Simulation summary

An oxygen self-interstitial (O_i) in IGZO (P2/m) (Ga and Zn ordered in rows, charge 0, on the O site with 1 Ga at 1.94 Å and 3 In at 2.21 to 2.23 Å, atom: O with 1 O at 1.45 Å, 1 Ga at 1.90 Å and 1 In at 2.17 Å, part of the defect) was studied in r2SCAN ΔSCF (remark: such values missed their lab check), where its O 1s XPS chemical shift vs. the mean of all oxygen sites in the defect-free crystal equals 1.75 eV, its O 1s initial-state CLS vs. site-averaged O in the defect-free host equals 1.37 eV and its final-state relaxation contribution to the O 1s BE shift from the perfect-lattice O site average equals 0.38 eV.